DFT-PBEsol gives ScIn2AlO6 (R3) a V/N of 11 A^3/atom.